Formula	Symmetry	Case	Functional	Remark	E_surf [J m-2]	experimental value
La2ZnSnO6	P21/c	(010) surface	DFT (r2SCAN)	-	1.2	-
monoclinic Sc4TiTaMo4C10 (10-3) surface	No. 10	-	DFT (r2SCAN)	-	2.1	-
orthorhombic Ge2As2S7 (111) surface	No. 43	-	DFT (r2SCAN)	-	0.1	-
monoclinic Cu2Pa4O11 (11-1) surface	No. 15	-	r²SCAN+U	-	0.9	-
triclinic TlNbI3Br2Cl (01-1) surface	No. 1	-	r²SCAN+rVV10	-	0.1	-
tetragonal Si2BP (100) surface	No. 122	-	DFT (r2SCAN)	-	1.7	-
orthorhombic MgAlB4 (103) surface	No. 71	-	DFT (r2SCAN)	-	2.0	-
rhombohedral W2ReC3 (10-11) surface	No. 155	-	DFT (r2SCAN)	-	4.0	-
tetragonal CaLa3In2 (103) surface	No. 123	-	DFT (PBEsol)	-	0.8	-
cubic Ga4Si3P4N12 (211) surface	No. 218	-	DFT (r2SCAN)	-	2.3	-
tetragonal Co5Ge2B (101) surface	No. 140	-	DFT (r2SCAN)	-	1.5	-
In2GeS	Pna21	(100) surface	DFT (r2SCAN)	-	0.5	-
monoclinic LaB2N3 (20-1) surface	No. 4	-	DFT (r2SCAN)	-	1.1	-
trigonal Li2Ti4O9 (10-14) surface	No. 165	-	DFT (r2SCAN)	may be polar	1.2	-
orthorhombic Ta8MoGa2Ge (191) surface	No. 66	-	DFT (r2SCAN)	-	2.1	-
rhombohedral NiPtS2Cl2 (0001) surface	No. 166	-	r²SCAN+rVV10	-	0.1	-
tetragonal TaNiPt2 (001) surface	No. 139	no spin	DFT (r2SCAN)	-	2.6	-
monoclinic Hg3Ga2S2Cl4 (11-1) surface	No. 12	-	DFT (r2SCAN)	-	0.1	-
monoclinic KMgPO4 (001) surface	No. 4	-	DFT (r2SCAN)	-	0.5	-
rhombohedral Pd3S2 (01-12) surface	No. 155	-	DFT (r2SCAN)	-	0.7	-
fcc Fe23B6 (100) surface	-	-	DFT (r2SCAN)	-	2.7	-
orthorhombic Cs2NiO4 (201) surface	No. 62	no spin	r²SCAN+U	-	0.6	-
orthorhombic In5As3Se3 (110) surface	No. 25	-	r²SCAN+rVV10	-	0.7	-
hcp Ag (10-10) surface	No. 194	-	DFT (r2SCAN)	-	0.9	Ag (Fm-3m): mean surface energy 1.1 J/m² (at the melting point)
orthorhombic FeSeS (012) surface	No. 31	no spin	r²SCAN+rVV10	may be polar	1.3	-
Pb2Ta2O7	Cmc21	(130) surface	DFT (r2SCAN)	-	0.7	-
tetragonal ScFeRh2 (101) surface	No. 123	-	DFT (r2SCAN)	-	2.1	-
MgAl3NOF12	Cm	(110) surface	r²SCAN+rVV10	-	0.7	-
rhombohedral Cs2NaP3O9 (11-20) surface	No. 146	-	DFT (r2SCAN)	-	0.2	-
double perovskite Sr2InSbO6 (10-1) surface	-	-	DFT (r2SCAN)	-	1.4	-
monoclinic Ag2HgGeTe3S (001) surface	No. 8	-	r²SCAN+rVV10	may be polar	0.7	-
orthorhombic BiRhSe (010) surface	No. 61	-	r²SCAN+rVV10	-	1.0	-